{"compound": "Ba2K2O6Te", "space_group": "C2/c", "method": "r2SCAN0", "ΔHf [eV atom⁻¹]": -2.13}
{"compound": "rutile tin dioxide", "method": "r2SCAN meta-GGA", "⟨ħω_LO⟩ [meV]": 72, "high-frequency dielectric constant ε∞ used in the polaron model": 4.12, "static dielectric constant used in the polaron calculation": 11.1}
{"compound": "BiGaO4(0 2 1) surface", "space_group": "Cmmm", "method": "r2SCAN meta-GGA", "specific surface energy [J m⁻²]": 0.91}
{"compound": "AlO4SiTl", "space_group": "P63", "method": "r2SCAN meta-GGA", "mass per unit volume [g/cc]": 5.10, "energy of cohesion [eV atom⁻¹]": 5.81}